crystal	space group	system	theory	result
K2Y2UTe6	C2/m	-	r2SCAN+rVV10	K-site V_zz -0.83 ×10²¹ V/m²; asymmetry parameter of the electric field gradient at K 0.05; abs(C_Q) for K 1.21 MHz; highest K NQR frequency 0.606 MHz; Y-site V_zz 0.138 ×10²¹ V/m²; asymmetry parameter of the electric field gradient at Y 0.40
monoclinic niobium ditelluride	C2/m	-	r2SCAN+rVV10	imaginary part of the dielectric constant due to interband transitions at 3 eV 11; imaginary part of the dielectric constant due to interband transitions at 5 eV 9.5
monoclinic SnNb2Te4	P21/c	-	r2SCAN+rVV10	nearest-neighbour Nb–Te distance 2.82 Å; nearest-neighbour Sn–Nb distance 2.90 Å
orthorhombic NdEuCuS3	Pnma	-	r2SCAN	mean Bader charge on neodymium atoms 1.92 e; mean Bader charge on europium atoms 1.51 e; mean Bader charge on copper atoms 0.40 e; mean Bader charge on sulfur atoms -1.28 e
orthorhombic Cr2Rh3Zn	Pmmm	-	r2SCAN	ρ × λ (worst axis) 21.6 ×10⁻¹⁶ Ω m²
orthorhombic FeCoB2	Amm2	-	r2SCAN	C44 171 GPa; C55 208 GPa; C66 196 GPa
monoclinic BiSb3O9	P21/m	-	r2SCAN	effective mass of electrons 1.40 mₑ
orthorhombic RbK2AgBr5	Cmc21	-	r2SCAN+rVV10	mean Bader charge on rubidium atoms 0.84 e; mean Bader charge on potassium atoms 0.85 e; mean Bader charge on silver atoms 0.63 e; mean Bader charge on bromine atoms -0.63 e
tetragonal Mn4Co3Rh	I4/mmm	-	r2SCAN	PDOS(E_F) of manganese 3d orbitals per eV per atom of Mn 0.51; PDOS(E_F) of cobalt 3d orbitals per eV per atom of Co 0.58; PDOS(E_F) of rhodium 4d orbitals per eV per atom of Rh 0.63
rhombohedral LaIr3	R-3m	-	r2SCAN	unscreened intraband plasma energy 2.89 eV; minimum unscreened ħω_p over polarizations 2.83 eV; plasmonic figure of merit −ε′/ε″ at 633 nm 0.21; solar absorptance of an opaque sample 36 %; visible light transmittance of a 10 nm film 15 %; width of the photon-energy range with hyperbolic dispersion 0.00 eV
tetragonal MnNi2Al5	I4/mmm	-	r2SCAN	reflectance at 450 nm 55 %; reflectance at 550 nm 57 %; reflectance at 633 nm 58 %; reflectance at 650 nm 59 %
tetragonal SrRh2SnSb	P4/nmm	121Sb Mössbauer effect	r2SCAN	δ(Sb) relative to InSb 1.78 mm/s; eQV_zz(Sb) 2.24 mm/s; Sb-site V_zz -5.10 ×10²¹ V/m²; asymmetry parameter of the electric field gradient at Sb 0.00
orthorhombic LaIrZn2Al	Imm2	-	r2SCAN	real permittivity ε′ at 633 nm -8.7; dielectric loss factor ε″ at 633 nm wavelength 14
monoclinic lithium hypophosphite	C2/m	-	r2SCAN+rVV10	nearest-neighbour H–P distance 1.41 Å; nearest-neighbour P–O distance 1.51 Å; nearest-neighbour Li–O distance 1.92 Å
orthorhombic Ti2Rh5Al	Pbam	-	r2SCAN	CIELAB lightness 81; CIELAB a* 1; CIELAB yellow-blue coordinate b* -3; C* (CIELAB color) 3
tetragonal La12Ru3In2	I4/mmm	-	r2SCAN	real permittivity ε′ at 633 nm -6.4; dielectric loss factor ε″ at 633 nm wavelength 24